DFT results

According to r2SCAN+rVV10, Mg$_{2}$ZnCd$_{3}$Se$_{4}$Te$_{2}$ (space group Cm) has an energy of mixing from MgZn2Se2Te and MgCd2Se2Te in the P3m1 structure of 6.876 meV/atom.